First-principles data

crystal; symmetry; system; theory; remark; result
CoAs2; P21/c; -0.5% uniaxial strain along [010]; DFT (r2SCAN); without LO-TO splitting; highest optical phonon frequency at Γ 326 cm-1
IrAsS; Pca21; -; DFT (r2SCAN); doubtful; directional harmonic mean hole mass ⟨1/m_h*⟩⁻¹ 0.611 m_0
CCl4; I-42m; -; rVV10; without LO-TO splitting; highest optical phonon frequency at Γ 663 cm-1
Sr6Te5Se; C2/m; -; DFT (PBEsol); -; formation enthalpy -1.79 eV atom⁻¹
CaLaRu2Sn2; P4mm; (001) plane strained biaxially by +1.5%; MACE-MPA-0 (machine-learned potential); without LO-TO splitting; highest optical phonon frequency at Γ 179 cm-1
fluorite-type PtAl2; Fm-3m; -; hybrid DFT (HSE06); doubtful; DOS within ~0.4 eV of E_F 0.279 states/eV per atom
BaAgAl2Si; Imm2; -; hybrid DFT (HSE06); -; DOS within ~0.2 eV of E_F 0.211 states/eV per atom
BaCa2Bi2; P-3m1; -; DFT (PBEsol); doubtful; "mean high-frequency relative permittivity 9.390; long-wavelength index of refraction (isotropic average) 3.064"
K2RuClBr5; I4mm; -; hybrid DFT (HSE06); -; volume 31.5 Å³/atom
Hf3TiO8; P-43m; -; DFT (PBEsol); without LO-TO splitting; highest optical phonon frequency at Γ 730 cm-1
LuCuSn; P6_3mc; -; hybrid DFT (HSE06); -; calculated electronic band gap 0.00 eV
CdPtSn2O6; Cmmm; +0.75% uniaxial strain along [001]; DFT (r2SCAN); -; "longest O bond length in the first coordination shell 2.352 angstrom; ⟨ε_⊥⟩ -0.182 %"
RbHgInF6; P312; -; SevenNet-0 (machine-learned potential); -; bulk modulus B 21 GPa
CaClI; C2/m; under uniaxial strain of -1.5% in the [001] direction; rVV10; -; calculated electronic band gap 3.90 eV
CrFe2GaC; P4/mmm; -; DFT (PBEsol); -; "DOS within ~0.4 eV of E_F 0.879 states/eV per atom; near-E_F spin polarization -12.40 %; highest Γ-point phonon frequency of the simulation cell 806.8 cm-1; maximum local spin moment 1.052 μB"
Au2AgIn2Sn; P-4m2; -; DFT (PBEsol); -; intrinsic resistivity at 300 K 14.4 μΩ cm
Ba2SiGe; Amm2; -; PBEsol+D3(BJ); -; calculated electronic band gap 0.00 eV
Pt5Ag; Cmmm; -; HISS+SOC; -; calculated electronic band gap 0.00 eV
LiB; P6_3/mmc; -; DFT (PBEsol); -; volume 10.6 Å³/atom
TiCo2P2; P-3m1; -; hybrid DFT (HSE06); -; DOS within ~0.2 eV of E_F 0.335 states/eV per atom
Cd2Zn; C2/m; -; DFT (PBEsol); -; "DOS within ~0.2 eV of E_F 0.302 states/eV per atom; Hill shear modulus 11.18 GPa; isotropic Young's modulus in the Voigt–Reuss–Hill (VRH) scheme 31.46 GPa; isotropic Poisson ratio (VRH) 0.407; polycrystalline longitudinal elastic wave velocity v_l 2.907 km s⁻¹; speed of sound (shear waves, polycrystal) 1.153 km s⁻¹"
Mg2HgZn3S6; P3m1; -; hybrid DFT (HSE06); -; "calculated lowest direct band-gap energy E_dir 2.104 eV; directional harmonic mean hole mass ⟨1/m_h*⟩⁻¹ 0.576 m_0"
Sc2InYN4; P4mm; -; DFT (PBEsol); -; bulk modulus B 182 GPa
Rh2ZnMg; P4/mmm; -; MS-PBEl; -; formation enthalpy -0.40 eV atom⁻¹